Computed values

## Ca2SrTi2O7 [I4/mmm]
MACE-MPA-0 (machine-learned potential) results
lowest optical phonon frequency at Γ (imaginary shown as negative): 12.83 cm-1

## Ga₄PAsSb₂ [Pmm2], +1.5% uniaxial strain along [010], other dimensions held
PBEsol results
lowest optical phonon frequency at Γ (imaginary shown as negative): 54.75 cm-1

## YRhH6 [R-3m]
PET-OMAD-S (machine-learned potential) results
lowest optical phonon frequency at Γ (imaginary shown as negative): 29.23 cm-1

## Ni4SnSiO8 [F-43m]
r2SCAN results
lowest optical phonon frequency at Γ (imaginary shown as negative): 148.6 cm-1

## NiFeSi₂ [P4/mmm]
PBEsol results
lowest optical phonon frequency at Γ (imaginary shown as negative): 149.5 cm-1

## GaPdHf [P6̄m2]
PET-OMAD-S (machine-learned potential) results
lowest optical phonon frequency at Γ (imaginary shown as negative): 90.09 cm-1

## TiCsO₆Cl [P312]
r2SCAN results
lowest optical phonon frequency at Γ (imaginary shown as negative): 59.11 cm-1
mean high-frequency relative permittivity: 3.610
direction-averaged n(0): 1.900

## Al₃InP₃As [P3m1]
HSE06 results
lowest optical phonon frequency at Γ (imaginary shown as negative): 58.99 cm-1